With HSE06 hybrid DFT, we obtain for As substituting for Si neighboring a H interstitial (As_Si–H_i) in alpha-quartz SiO2 (charge +1, spin 1/2, about C1 symmetry, nucleus: H with 1 O at 0.99 Å, part of the defect, 2.73 Å from the atom with the most spin) (remark: this charge is never the stable one) a principal ¹H hyperfine value (smallest in size) of 3.65 MHz, a principal ¹H hyperfine value (middle in size) of -8.16 MHz and a principal ¹H hyperfine value (largest in size) of 27.1 MHz.